Simulation summary

[r2SCAN meta-GGA] VNbO4 (Cmmm), AFM, alternating (001) planes (remark: doubtful): density of states within about 0.4 eV of the Fermi energy = 0.441 states/eV per atom
[DFT (PBEsol)] In4BP3As2 (R3m): density of states within about 0.2 eV of the Fermi energy = 0.052 states/eV per atom
[DFT (PBEsol)] LiCd2Al2 (P4/nmm): mass density = 4.537 g cm⁻³, average nearest-neighbor distance = 2.768 Å, a = 4.032 Å, unit cell dimension c = 12.87 Å, mean first-shell distance ⟨R⟩ for the Cd site = 2.867 Å
[DFT (PBE)] Ta3Nb (Cmmm): volume = 18 Å^3/atom
[PBEsol+D3(BJ)-ATM] Mg2TlAl (F-43m): density of states within about 0.2 eV of the Fermi energy = 0.418 states/eV per atom
[optB86b-vdW] Zn3PbSSe2Te (Pm): volume = 27 Å^3/atom
[r2SCAN meta-GGA] GeTiO4 (P312) (remark: doubtful): orientationally averaged effective hole mass (harmonic average) = 2.542 m_0
[DFT (PBEsol)] RuPd2Ni3Si3 (Amm2): ΔHf = -0.6 eV atom⁻¹